Relaxed structures from a DFT study of Hf on Si's site next to interstitial O in SiO2 (P3221)

They can include metastable forms and reference structures, such as a clean host or a free molecule. Learned potentials proposed many of the starting structures, and made any amorphous part.

A periodic cell (HfO97Si47), relaxed in HSE06:
145
Lattice="-12.4556 4.3147 0 -2.4911 -12.9442 0 7.4733 4.3147 10.9336" pbc="T T T"
Si -6.185 -10.69 0.011
Si -3.675 -6.379 0.022
Si -8.672 -6.301 0.077
Si -8.673 2.244 0.054
O -12.208 -6.348 0.503
O -9.691 -1.757 0.648
O -4.637 -1.768 0.613
O -4.758 -10.397 0.707
O -12.189 2.455 0.693
O -7.242 2.536 0.733
O -2.283 -6.079 0.774
O -7.254 -6.032 0.782
O -12.231 -2.463 1.045
O -7.129 -2.399 1.013
O -2.272 -11.179 1.082
O -4.772 -6.846 1.106
O -2.21 -2.554 1.09
O -4.75 1.824 1.148
O -9.731 -6.838 1.172
O -9.714 1.784 1.198
Si -11.245 -6.753 1.727
Si -8.566 -2.251 1.701
Si -3.673 -10.861 1.809
Si -1.155 -6.534 1.837
Si -3.632 -2.245 1.783
Si -6.168 -6.553 1.851
Si -11.165 2.007 1.857
Si -6.174 2.082 1.854
O -8.948 -3.703 2.266
O -11.683 -8.146 2.412
O -6.665 -7.919 2.544
O -1.562 -7.938 2.518
O -4.17 -3.582 2.504
O -1.662 0.738 2.547
O 0.83 -3.674 2.578
O -6.653 0.716 2.553
O -11.337 -5.612 2.848
O -3.482 -9.69 2.902
O -8.456 -1.156 2.888
O -3.508 -1.08 2.894
O -5.988 -5.419 2.976
O -1.055 -5.41 2.997
O 1.34 -1.161 2.992
O -6.043 3.236 2.973
O -10.991 -2.384 3.525
Si -2.512 -8.625 3.624
Si -5.059 -4.294 3.647
Hf -10.222 -4.25 3.606
Si -7.583 -0.033 3.634
Si -2.624 0.043 3.636
Si -10.102 4.232 3.623
Si -7.597 -8.6 3.67
Si -0.179 -4.253 3.695
O -1.152 -3.082 4.237
O -3.418 -7.498 4.332
O -3.59 1.149 4.301
O 1.488 1.075 4.334
O -8.54 -7.489 4.362
O -6.005 -3.218 4.377
O -8.561 1.021 4.365
O -1.598 -9.35 4.739
O 0.827 -7.354 4.691
O -4.104 -4.987 4.748
O -9.157 3.55 4.736
O -6.64 -0.703 4.759
O -1.738 -0.614 4.814
O -4.161 3.66 4.79
O -9.131 -4.987 5.026
O 0.612 -4.747 5.034
Si -3.592 -6.345 5.441
Si -1.247 -2.013 5.446
Si -6.184 -2.063 5.484
Si -8.697 2.192 5.467
Si 1.362 2.229 5.452
Si -3.686 2.271 5.459
Si -8.608 -6.399 5.56
Si 1.14 -6.083 5.737
O -9.765 -1.762 6.131
O -7.13 -6.198 6.155
O -2.18 -6.009 6.152
O -4.795 -1.795 6.247
O 0.182 -1.794 6.161
O -7.284 2.471 6.187
O -2.25 2.478 6.165
O 2.802 2.478 6.152
O -4.631 -6.874 6.559
O 2.663 -2.571 6.567
O -7.3 -2.526 6.554
O -2.298 -2.536 6.554
O -4.762 1.793 6.559
O 0.271 1.806 6.567
O -7.153 6.017 6.684
O 0.269 -6.541 6.997
Si -6.065 -6.663 7.259
Si -3.688 -2.262 7.321
Si 1.243 -2.281 7.275
Si -8.706 -2.241 7.275
Si -6.179 2.043 7.281
Si -1.16 2.047 7.277
Si 3.845 2.003 7.303
Si -1.284 -6.417 7.426
O -4.087 4.917 7.938
O 3.24 -7.899 7.993
O -1.782 -7.831 7.977
O -4.156 -3.62 8.05
O 0.723 -3.636 7.985
O 3.33 0.629 7.959
O -6.641 0.679 7.998
O -1.616 0.686 8.01
O -5.955 -5.526 8.387
O 3.885 -5.38 8.368
O -3.504 -1.096 8.416
O 1.422 -1.131 8.395
O -6.028 3.203 8.392
O -1.04 3.213 8.39
O 3.941 3.173 8.416
O -1.304 -5.281 8.565
Si 2.365 -8.646 9.126
Si -5.109 -4.373 9.112
Si -7.587 -0.016 9.099
Si -2.587 0.024 9.12
Si 2.386 -0.037 9.082
Si -5.069 4.309 9.066
Si -0.131 4.332 9.106
Si -0.188 -4.272 9.163
O -6.181 -3.34 9.732
O -5.999 5.44 9.739
O -3.538 1.15 9.769
O 1.491 1.119 9.75
O 1.425 -7.575 9.875
O 3.975 -3.232 9.858
O -1.021 -3.114 9.884
O -1.073 5.37 9.9
O 0.939 3.667 10.108
O 0.782 -5.039 10.197
O -6.654 -0.78 10.164
O 3.307 -0.723 10.213
O 5.836 3.616 10.213
O -4.139 3.669 10.21
O -4.2 -5.033 10.272
O -1.704 -0.636 10.296
Si -6.22 -2.171 10.842
Si 1.414 2.312 10.831
Si 6.32 2.238 10.899
Si -3.653 2.3 10.896

A periodic cell (HfO97Si47, charge -1, net moment 1 μB), relaxed in HSE06:
145
Lattice="-12.4556 4.3147 0 -2.4911 -12.9442 0 7.4733 4.3147 10.9336" pbc="T T T"
Si -3.661 -6.382 0.018
Si -11.145 -2.025 0
Si -8.668 2.243 0.03
Si -8.671 -6.3 0.102
O -12.198 -6.319 0.507
O -9.693 -1.701 0.604
O -4.753 -10.414 0.68
O -2.244 -6.109 0.734
O -4.686 -1.778 0.666
O -12.218 2.442 0.684
O -7.237 -6.036 0.784
O -7.258 2.521 0.757
O -7.184 -2.472 0.961
O -2.262 -11.157 1.095
O -4.745 -6.824 1.126
O -2.244 -2.564 1.086
O -12.189 -2.48 1.145
O -9.74 1.751 1.133
O -4.746 1.833 1.133
O -9.73 -6.788 1.214
Si -8.607 -2.251 1.681
Si -3.678 -10.853 1.8
Si -11.248 -6.685 1.763
Si -3.65 -2.249 1.808
Si -11.174 1.985 1.831
Si -6.153 -6.544 1.859
Si -1.159 -6.539 1.857
Si -6.161 2.088 1.855
O -9.069 -3.658 2.257
O -11.674 -8.102 2.418
O -6.633 -7.916 2.55
O -1.597 -7.933 2.537
O -1.66 0.745 2.546
O 0.815 -3.677 2.572
O -4.163 -3.583 2.55
O -6.596 0.731 2.591
O -8.404 -1.121 2.818
O -3.526 -9.669 2.882
O -11.388 -5.551 2.868
O 1.368 -1.164 2.943
O -3.504 -1.073 2.903
O -5.985 -5.414 2.99
O -1.091 -5.387 2.979
O -6.025 3.255 2.957
Si -2.548 -8.63 3.636
Si -7.568 -0.03 3.628
Si -2.62 0.052 3.639
Si -10.098 4.236 3.6
Si -7.579 -8.592 3.667
Si -5.062 -4.299 3.685
Si -0.193 -4.254 3.709
Hf -10.316 -4.149 3.702
O -10.694 -2.14 3.811
O -1.163 -3.041 4.194
O -8.565 1.024 4.335
O 1.459 1.046 4.318
O -3.589 1.158 4.298
O -8.523 -7.494 4.361
O -3.451 -7.505 4.352
O -6.01 -3.222 4.408
O -1.68 -9.404 4.744
O -9.158 3.548 4.715
O -4.119 -4.999 4.788
O -6.659 -0.71 4.774
O -1.739 -0.594 4.826
O -4.156 3.661 4.794
O 0.701 -7.755 4.986
O -9.078 -4.977 4.954
O 0.504 -4.767 5.057
Si -1.246 -2.009 5.431
Si -8.707 2.185 5.443
Si 1.335 2.193 5.444
Si -8.594 -6.375 5.531
Si -3.587 -6.358 5.476
Si 1.185 -6.225 5.484
Si -6.197 -2.062 5.511
Si -3.687 2.272 5.462
O -9.753 -1.778 6.128
O 0.181 -1.784 6.147
O -7.124 -6.209 6.165
O -2.176 -6.034 6.165
O -4.791 -1.776 6.244
O 2.769 2.418 6.151
O -7.287 2.456 6.158
O -2.257 2.481 6.174
O -2.298 -2.529 6.542
O -4.632 -6.888 6.593
O 2.659 -2.567 6.55
O -7.282 -2.518 6.605
O 0.253 1.745 6.56
O -4.769 1.79 6.558
O -7.153 6.057 6.65
O 0.356 -6.388 6.95
Si -6.068 -6.662 7.281
Si -3.684 -2.25 7.315
Si 1.243 -2.264 7.264
Si -8.735 -2.238 7.263
Si -6.194 2.039 7.265
Si 3.848 2.009 7.284
Si -1.154 2.063 7.28
Si -1.167 -6.392 7.383
O 3.265 -7.912 8.007
O -1.649 -7.816 7.981
O -4.162 -3.603 8.048
O 0.714 -3.568 8.032
O 3.398 0.623 7.97
O -6.656 0.683 7.997
O -4.091 4.925 7.981
O -1.639 0.74 8.06
O -0.981 3.268 8.337
O -5.958 -5.512 8.397
O 3.875 -5.391 8.384
O -3.493 -1.086 8.411
O 1.445 -1.088 8.356
O -6.057 3.217 8.358
O 3.927 3.18 8.396
O -1.297 -5.273 8.555
Si 2.353 -8.642 9.109
Si -5.105 -4.359 9.117
Si -7.601 -0.024 9.096
Si -2.595 0.03 9.147
Si 2.418 -0.024 9.069
Si -5.106 4.303 9.071
Si -0.06 4.372 9.07
Si -0.196 -4.265 9.165
O 1.53 1.143 9.724
O -6.04 5.434 9.736
O -6.171 -3.329 9.752
O -3.574 1.117 9.825
O -1.026 5.41 9.842
O 1.407 -7.577 9.86
O 3.959 -3.238 9.855
O -1.045 -3.143 9.936
O 0.933 3.672 10.13
O 0.791 -5.028 10.194
O -6.652 -0.766 10.166
O 3.313 -0.726 10.215
O -4.226 3.626 10.233
O 5.799 3.608 10.218
O -4.19 -5.019 10.271
O -1.686 -0.643 10.292
Si 1.389 2.301 10.836
Si 1.288 -6.373 10.922
Si -6.208 -2.151 10.852
Si 6.286 2.232 10.898

A periodic cell (HfO97Si47, charge -2), relaxed in HSE06:
145
Lattice="-12.4556 4.3147 0 -2.4911 -12.9442 0 7.4733 4.3147 10.9336" pbc="T T T"
Si -6.159 -2.017 0.04
Si -1.224 -2.1 0.086
Si -11.156 -1.981 0.064
O -2.227 -6.43 0.358
O -12.305 -6.146 0.628
O -4.817 -10.409 0.665
O -7.25 -6.111 0.745
O -12.219 2.463 0.685
O -4.775 -1.78 0.839
O -9.782 -1.66 0.827
O -7.305 2.477 0.796
O -9.771 -6.774 1.02
O -9.768 1.64 0.979
O -2.344 -11.181 1.076
O -4.747 -6.854 1.072
O -12.229 -2.618 1.075
O -7.299 -2.46 1.094
O -4.791 1.793 1.065
O -2.27 -2.509 1.236
Si -1.282 -6.742 1.634
Si -11.193 -6.531 1.732
Si -3.766 -10.902 1.785
Si -6.147 -6.584 1.826
Si -11.15 1.916 1.797
Si -6.174 2.048 1.849
Si -3.688 -2.253 1.939
Si -8.683 -2.194 1.874
O -1.75 -8.127 2.329
O -6.601 -7.963 2.526
O -11.584 -7.899 2.477
O -1.772 0.679 2.491
O -1.384 -5.54 2.637
O 0.773 -3.659 2.566
O -9.193 -3.559 2.559
O -4.145 -3.641 2.602
O -6.566 0.699 2.645
O -11.102 -5.331 2.8
O -10.898 3.172 2.81
O -3.641 -9.78 2.935
O -6.016 3.244 2.924
O -5.974 -5.455 2.964
O -8.449 -1.083 3.003
O -3.564 -1.115 3.08
Si -2.626 -8.682 3.563
Si -7.576 -8.604 3.64
Si -10.211 -4.256 3.611
Si -10.016 4.275 3.551
Si -5.026 -4.386 3.723
Si -7.511 -0.022 3.743
Si -2.655 0.064 3.696
Hf -0.37 -4.592 4.029
O -3.473 -7.556 4.316
O -8.48 -7.448 4.288
O -11.169 -3.203 4.342
O 1.49 1.032 4.288
O -3.622 1.195 4.319
O -5.97 -3.288 4.44
O -1.35 -2.959 4.488
O -8.431 1.073 4.467
O -1.655 -9.399 4.627
O -9.33 -5.034 4.715
O -9.054 3.609 4.662
O -4.089 -5.086 4.82
O -6.6 -0.77 4.848
O -4.24 3.657 4.824
O -1.708 -0.431 4.905
O 1.35 -4.967 4.963
Si -8.805 -6.362 5.431
O -1.094 -5.84 5.424
Si 1.287 2.204 5.374
Si -3.808 -6.531 5.535
Si -6.046 -2.116 5.543
Si -8.612 2.302 5.483
Si -3.717 2.296 5.495
Si 1.465 -6.433 5.589
Si -1.219 -1.824 5.578
O -9.415 -2.285 5.999
O -5.245 -7.023 6.127
O 0.303 -1.676 6.107
O -4.593 -1.789 6.161
O 2.638 2.529 6.178
O -7.197 2.602 6.197
O -2.295 2.571 6.187
O -7.55 -5.967 6.345
O 0.174 1.714 6.423
O -7.408 5.952 6.428
O 2.771 -2.364 6.628
O -4.752 1.785 6.626
O -2.874 -6.53 6.808
O -6.974 -2.61 6.767
O 0.567 -6.819 6.864
O -2.112 -2.2 6.875
Si -1.142 -6.472 6.988
Si -6.324 -6.564 7.205
Si 3.728 2.034 7.249
Si -1.153 2.112 7.235
Si -8.5 -2.455 7.282
Si 1.304 -2.177 7.267
Si -6.179 2.066 7.323
Si -3.621 -2.117 7.409
O -1.307 -7.899 7.968
O 0.852 -3.547 7.953
O -6.725 0.706 7.988
O 3.232 0.7 7.993
O -1.638 0.779 7.999
O -8.951 -3.732 8.144
O -4.071 -3.476 8.128
O -4.291 5.092 8.065
O 3.878 -5.471 8.236
O -5.839 -5.415 8.22
O -1.107 -5.272 8.158
O 4.016 3.17 8.345
O -0.846 3.302 8.262
O 1.339 -1.044 8.421
O -3.648 -0.91 8.483
O -6.038 3.186 8.466
Si -0.145 -4.316 8.97
Si -7.698 -0.071 9.017
Si 0.13 4.403 8.969
Si 2.409 -8.685 9.132
Si -5.037 -4.333 9.09
Si 2.34 -0.006 9.126
Si -2.566 0.102 9.126
Si -5.169 4.336 9.181
O 3.697 -3.369 9.685
O -0.873 5.43 9.728
O 1.447 -7.596 9.809
O -6.09 -3.332 9.81
O -1.006 -3.204 9.79
O -3.415 1.248 9.845
O 1.481 1.082 9.927
O -6.177 5.363 9.897
O 0.752 -5.079 10.092
O -6.774 -0.797 10.126
O 3.313 -0.786 10.143
O -4.159 -5.057 10.227
O -1.609 -0.665 10.174
O 0.926 3.627 10.173
O 5.734 3.564 10.32
O -4.206 3.685 10.296
Si 3.732 -2.195 10.793
Si 1.249 -6.397 10.857
Si -6.258 -2.131 10.874
Si -1.164 -2.044 10.886
Si -1.179 6.495 10.888

A periodic cell (HfO97Si47), relaxed in DD-r2SCAN (41.7% exact exchange):
145
Lattice="-12.2604 4.2471 0 -2.4521 -12.7414 0 7.3562 4.2471 10.7833" pbc="T T T"
Si -6.081 -10.487 0.023
Si -3.615 -6.236 0.025
Si -8.535 -6.162 0.088
Si -8.53 2.251 0.056
O -11.983 -6.225 0.48
O -9.5 -1.73 0.612
O -4.529 -1.737 0.584
O -4.64 -10.22 0.665
O -2.208 -5.962 0.725
O -7.1 -5.926 0.74
O -11.959 2.426 0.657
O -7.088 2.513 0.693
O -6.976 -2.394 1.044
O -2.193 -11.002 1.117
O -4.655 -6.733 1.133
O -2.138 -2.508 1.126
O -12.005 -2.436 1.061
O -9.549 -6.703 1.207
O -9.52 1.762 1.215
O -4.633 1.817 1.187
Si -11.066 -6.653 1.716
Si -8.422 -2.246 1.686
Si -3.609 -10.707 1.793
Si -6.066 -6.466 1.831
Si -1.133 -6.441 1.812
Si -3.573 -2.229 1.773
Si -10.978 1.961 1.835
Si -6.072 2.045 1.839
O -8.842 -3.683 2.221
O -11.519 -8.048 2.356
O -4.128 -3.568 2.447
O -6.593 -7.83 2.472
O -1.577 -7.836 2.456
O 0.801 -3.649 2.515
O -6.574 0.678 2.486
O -1.672 0.688 2.475
O -3.459 -9.574 2.914
O -11.206 -5.555 2.858
O -8.339 -1.177 2.882
O -3.498 -1.096 2.903
O -5.923 -5.373 2.986
O -1.063 -5.35 2.989
O 1.299 -1.173 2.986
O -5.991 3.164 2.981
O -10.839 -2.312 3.489
Si -7.51 -8.453 3.627
Si -2.506 -8.482 3.586
Hf -10.098 -4.18 3.585
Si -5.012 -4.226 3.61
Si -0.194 -4.183 3.649
Si -7.494 -0.026 3.587
Si -2.618 0.046 3.592
Si -9.969 4.173 3.58
O -1.149 -3.002 4.159
O 1.434 1.098 4.244
O -3.556 1.176 4.222
O -8.424 -7.314 4.281
O -3.401 -7.341 4.256
O -5.947 -3.125 4.286
O -8.462 1.046 4.274
O 0.781 -7.198 4.636
O -1.589 -9.155 4.712
O -4.069 -4.864 4.737
O -6.564 -0.642 4.736
O -9.036 3.542 4.715
O -1.735 -0.568 4.778
O -4.121 3.65 4.762
O -8.991 -4.854 5.01
O 0.594 -4.631 4.991
Si -3.53 -6.219 5.385
Si -6.08 -2.001 5.414
Si -1.214 -1.956 5.374
Si -8.554 2.182 5.399
Si 1.355 2.222 5.379
Si -3.616 2.269 5.392
Si -8.451 -6.263 5.498
Si 1.131 -5.955 5.678
O -9.582 -1.727 6.03
O 0.222 -1.745 6.045
O 2.807 2.446 6.033
O -6.969 -6.087 6.051
O -2.104 -5.914 6.053
O -4.672 -1.759 6.118
O -7.128 2.435 6.073
O -2.171 2.462 6.052
O -4.514 -6.757 6.531
O -7.144 -2.475 6.512
O -2.213 -2.495 6.505
O 2.658 -2.528 6.523
O -4.641 1.774 6.515
O 0.313 1.786 6.516
O -6.993 5.933 6.633
O 0.299 -6.416 6.948
Si -5.96 -6.57 7.183
Si -8.563 -2.219 7.187
Si -3.619 -2.242 7.22
Si 1.228 -2.249 7.184
Si -6.07 1.994 7.19
Si -1.127 2.007 7.181
Si 3.8 1.959 7.207
Si -1.252 -6.329 7.339
O 3.263 0.588 7.82
O -4.053 4.811 7.812
O 3.167 -7.805 7.866
O -1.75 -7.744 7.853
O -4.121 -3.598 7.901
O 0.675 -3.592 7.859
O -6.557 0.629 7.86
O -1.613 0.646 7.864
O -5.897 -5.468 8.333
O 3.791 -5.322 8.301
O -3.477 -1.108 8.338
O 1.37 -1.127 8.319
O -5.962 3.12 8.324
O -1.041 3.137 8.318
O 3.849 3.097 8.338
O -1.316 -5.222 8.486
Si 2.295 -8.503 9.015
Si -5.061 -4.289 8.997
Si -0.225 -4.188 9.05
Si -7.501 0 8.984
Si -2.574 0.034 8.992
Si 2.318 -0.013 8.961
Si -5.022 4.247 8.955
Si -0.155 4.279 8.995
O -6.107 -3.223 9.573
O -3.507 1.183 9.593
O 1.44 1.173 9.566
O -5.94 5.392 9.588
O 1.365 -7.414 9.722
O 3.879 -3.113 9.677
O -1.054 -3.019 9.729
O -1.09 5.354 9.718
O 0.742 -4.906 10.103
O -6.587 -0.706 10.087
O 3.214 -0.645 10.125
O 5.715 3.601 10.12
O -4.1 3.659 10.119
O 0.876 3.668 10.051
O -4.16 -4.889 10.177
O -1.701 -0.571 10.19
Si -6.116 -2.096 10.708
Si 1.394 2.304 10.695
Si 6.225 2.229 10.764
Si -3.587 2.289 10.75

A periodic cell (HfO97Si47, charge -1, net moment 1 μB), relaxed in DD-r2SCAN (41.7% exact exchange):
145
Lattice="-12.2604 4.2471 0 -2.4521 -12.7414 0 7.3562 4.2471 10.7833" pbc="T T T"
Si -3.598 -6.25 0.021
Si -10.964 -1.974 0.012
Si -8.522 2.237 0.037
Si -8.533 -6.172 0.11
O -11.972 -6.202 0.483
O -4.628 -10.246 0.631
O -4.57 -1.758 0.63
O -9.502 -1.684 0.577
O -11.984 2.408 0.646
O -2.169 -6.002 0.691
O -7.087 -5.939 0.746
O -7.098 2.491 0.716
O -7.027 -2.47 0.99
O -2.182 -10.985 1.132
O -2.165 -2.522 1.128
O -9.547 -6.678 1.239
O -4.63 -6.717 1.151
O -11.963 -2.454 1.171
O -9.543 1.722 1.16
O -4.621 1.826 1.175
Si -11.066 -6.6 1.746
Si -8.459 -2.254 1.666
Si -3.615 -10.705 1.783
Si -6.049 -6.464 1.84
Si -1.138 -6.455 1.838
Si -3.588 -2.239 1.799
Si -10.988 1.935 1.811
Si -6.053 2.046 1.842
O -8.959 -3.644 2.213
O -11.513 -8.016 2.355
O -6.557 -7.835 2.482
O -1.612 -7.843 2.474
O 0.776 -3.655 2.511
O -4.122 -3.574 2.494
O -6.509 0.684 2.523
O -1.671 0.69 2.474
O -8.277 -1.153 2.818
O -3.511 -9.557 2.89
O -11.245 -5.509 2.873
O 1.323 -1.182 2.944
O -3.495 -1.092 2.913
O -5.92 -5.375 2.999
O -1.102 -5.337 2.978
O -5.971 3.177 2.97
Si -2.546 -8.493 3.598
Si -7.492 -8.449 3.628
Si -5.016 -4.235 3.648
Si -7.471 -0.029 3.583
Si -2.615 0.051 3.595
Si -9.965 4.171 3.556
Si -0.216 -4.186 3.663
Hf -10.208 -4.073 3.67
O -10.518 -2.036 3.728
O -1.169 -2.967 4.122
O -8.458 1.045 4.242
O 1.407 1.065 4.227
O -3.557 1.181 4.219
O -8.407 -7.318 4.275
O -3.433 -7.349 4.272
O -5.953 -3.134 4.316
O -1.685 -9.221 4.724
O -9.034 3.535 4.692
O -4.085 -4.881 4.779
O -6.578 -0.652 4.756
O -1.739 -0.553 4.79
O -4.119 3.647 4.773
O 0.619 -7.554 4.871
O -8.968 -4.847 4.943
O 0.483 -4.653 5.015
Si -3.529 -6.238 5.419
Si 1.156 -6.095 5.429
Si -6.097 -2.008 5.443
Si -1.217 -1.956 5.362
Si -8.561 2.171 5.374
Si 1.325 2.179 5.372
Si -3.619 2.264 5.398
Si -8.449 -6.238 5.466
O -9.578 -1.758 6.02
O 0.22 -1.739 6.029
O -7.13 2.416 6.045
O 2.771 2.384 6.031
O -6.974 -6.092 6.061
O -2.107 -5.944 6.068
O -4.675 -1.752 6.126
O -2.176 2.457 6.059
O -2.216 -2.489 6.498
O 2.655 -2.528 6.5
O 0.295 1.711 6.511
O -4.648 1.764 6.517
O -4.526 -6.781 6.555
O -7.138 -2.475 6.558
O -6.997 5.962 6.6
O 0.383 -6.278 6.902
Si -5.972 -6.576 7.198
Si -8.599 -2.225 7.174
Si -3.618 -2.24 7.221
Si 1.228 -2.241 7.168
Si -6.087 1.981 7.176
Si -1.123 2.011 7.185
Si 3.799 1.956 7.188
Si -1.139 -6.314 7.298
O 3.326 0.571 7.826
O -4.066 4.811 7.848
O 3.186 -7.828 7.879
O -1.626 -7.737 7.857
O -4.125 -3.593 7.904
O 0.666 -3.537 7.894
O -6.576 0.623 7.854
O -1.645 0.687 7.911
O -5.901 -5.464 8.34
O 3.774 -5.34 8.312
O -3.473 -1.109 8.342
O 1.393 -1.099 8.284
O -5.992 3.119 8.298
O 3.834 3.092 8.321
O -0.983 3.178 8.27
O -1.304 -5.226 8.475
Si 2.352 -0.014 8.948
Si 2.28 -8.509 8.998
Si -5.057 -4.289 9.004
Si -0.227 -4.19 9.047
Si -7.519 -0.02 8.978
Si -2.588 0.03 9.025
Si -5.059 4.231 8.963
Si -0.084 4.306 8.962
O 1.481 1.181 9.542
O -6.096 -3.229 9.597
O -5.981 5.376 9.588
O 1.346 -7.425 9.707
O 3.866 -3.13 9.677
O -3.548 1.141 9.659
O -1.04 5.373 9.673
O -1.07 -3.05 9.771
O 0.755 -4.902 10.097
O -6.587 -0.709 10.081
O 3.228 -0.658 10.124
O -4.182 3.611 10.143
O 5.677 3.585 10.125
O 0.879 3.659 10.065
O -4.15 -4.894 10.176
O -1.685 -0.585 10.19
Si -6.104 -2.088 10.719
Si 1.374 2.282 10.697
Si 1.278 -6.244 10.781
Si 6.195 2.216 10.764

A periodic cell (HfO97Si47, charge -2), relaxed in DD-r2SCAN (41.7% exact exchange):
145
Lattice="-12.2604 4.2471 0 -2.4521 -12.7414 0 7.3562 4.2471 10.7833" pbc="T T T"
Si -6.029 -1.96 0.055
Si -1.174 -2.036 0.096
Si -10.954 -1.906 0.055
O -2.138 -6.345 0.314
O -4.661 -10.225 0.625
O -12.047 -6.039 0.565
O -11.956 2.427 0.631
O -7.066 -6.001 0.711
O -7.102 2.46 0.735
O -4.625 -1.757 0.798
O -9.55 -1.629 0.752
O -9.531 1.622 1.002
O -2.235 -11.014 1.098
O -4.608 -6.764 1.102
O -9.553 -6.642 1.072
O -11.978 -2.521 1.111
O -7.112 -2.429 1.139
O -4.632 1.782 1.113
O -2.155 -2.434 1.288
Si -1.238 -6.636 1.61
Si -11.001 -6.431 1.711
Si -3.663 -10.739 1.766
Si -6.015 -6.498 1.815
Si -8.523 -2.176 1.846
Si -10.936 1.859 1.759
Si -6.041 2.005 1.831
Si -3.592 -2.22 1.935
O -1.688 -8.027 2.279
O -11.423 -7.805 2.401
O -1.751 0.653 2.435
O -6.512 -7.866 2.476
O 0.769 -3.669 2.454
O -9.076 -3.531 2.486
O -1.423 -5.462 2.615
O -4.064 -3.603 2.563
O -6.475 0.65 2.564
O -10.982 -5.26 2.797
O -10.733 3.066 2.822
O -3.56 -9.647 2.929
O -5.943 3.162 2.936
O -5.869 -5.4 2.968
O -8.344 -1.094 2.997
O -3.529 -1.1 3.081
Si -2.566 -8.53 3.518
Si -9.88 4.214 3.501
Si -7.482 -8.457 3.606
Si -10.095 -4.163 3.56
Si -4.945 -4.307 3.692
Si -7.415 -0.01 3.687
Si -2.626 0.088 3.653
Hf -0.367 -4.503 3.96
O -3.407 -7.382 4.212
O -8.376 -7.28 4.198
O -11.006 -3.057 4.246
O 1.431 1.062 4.175
O -3.576 1.232 4.243
O -5.884 -3.189 4.354
O -1.313 -2.857 4.392
O -8.315 1.121 4.351
O -1.624 -9.196 4.621
O -8.928 3.623 4.646
O -9.251 -4.909 4.695
O -4.032 -4.963 4.82
O -6.516 -0.706 4.817
O -4.2 3.651 4.81
O 1.338 -4.798 4.939
O -1.683 -0.368 4.866
Si 1.297 2.189 5.301
Si -8.656 -6.217 5.359
O -1.052 -5.753 5.361
Si -8.457 2.304 5.407
Si -3.639 2.299 5.436
Si -3.732 -6.422 5.467
Si 1.471 -6.268 5.514
Si -5.939 -2.047 5.471
Si -1.169 -1.753 5.498
O -9.22 -2.207 5.883
O 0.347 -1.621 6.006
O 2.678 2.463 6.043
O -5.137 -6.953 6.053
O -4.483 -1.736 6.056
O -7.028 2.566 6.077
O -2.202 2.553 6.075
O -7.366 -5.806 6.187
O 0.237 1.687 6.38
O -7.202 5.872 6.421
O 2.778 -2.317 6.572
O -4.621 1.768 6.588
O -2.805 -6.462 6.726
O -6.829 -2.561 6.701
O 0.61 -6.686 6.789
O -2.035 -2.162 6.787
Si -1.094 -6.391 6.908
Si -6.226 -6.474 7.089
Si -1.107 2.072 7.143
Si -8.356 -2.44 7.178
Si 1.307 -2.154 7.172
Si -6.067 2.012 7.228
Si 3.697 1.973 7.166
Si -3.539 -2.099 7.299
O -1.242 -7.824 7.846
O 0.826 -3.519 7.812
O -6.642 0.648 7.828
O 3.177 0.633 7.85
O -1.63 0.747 7.868
O -4.315 4.99 7.887
O -8.846 -3.737 7.963
O -4.005 -3.463 7.963
O -1.093 -5.225 8.093
O -5.746 -5.385 8.15
O 3.792 -5.443 8.18
O -0.823 3.228 8.194
O 3.906 3.075 8.298
O 1.307 -1.066 8.354
O -3.588 -0.937 8.401
O -5.985 3.088 8.401
Si -0.15 -4.237 8.863
Si -7.6 -0.074 8.893
Si 0.143 4.343 8.857
Si 2.349 -8.552 9.01
Si -4.96 -4.265 8.959
Si 2.292 -0.004 9.012
Si -2.543 0.109 9.011
Si -5.132 4.27 9.052
O 3.622 -3.274 9.518
O -0.85 5.403 9.549
O -6.004 -3.241 9.63
O -1.003 -3.105 9.638
O 1.426 -7.433 9.656
O 1.448 1.121 9.749
O -3.403 1.26 9.681
O -6.115 5.305 9.76
O 0.741 -4.947 10.004
O -6.681 -0.743 10.022
O -4.092 -4.925 10.124
O 3.248 -0.732 10.065
O -1.59 -0.599 10.085
O 0.905 3.627 10.102
O 5.651 3.552 10.205
O -4.136 3.681 10.156
Si 1.271 -6.262 10.723
Si -6.131 -2.074 10.718
Si 3.698 -2.145 10.651
Si -1.113 6.431 10.733
Si -1.115 -1.975 10.754
